DFT results

According to optB88-vdW//rev-vdW-DF2, the reaction of Ti(C6H6)2(g) with 18 H2(g) to give Ti(s) and 12 CH4(g) (remark: this method missed its lab check, putting depositions too far uphill) has an electronic reaction energy of -12.52 eV, a reaction free energy with each gas at 1 bar (200 °C) of -6.50 eV, a reaction free energy with each gas at 1 bar (300 °C) of -5.82 eV and a reaction free energy with each gas at 1 bar (400 °C) of -5.08 eV.